First-principles data

compound  symmetry  method  remark  energy relative to the composition-weighted average of Hf₂PtSe₃STe₂ and Zr₂PtSe₃STe₂ in their Cm forms [meV atom⁻¹]
PtZrHfSe₃STe₂  Cm  BEEF-vdW  doubtful: the cell and its end members may not have kept one structure  -1.242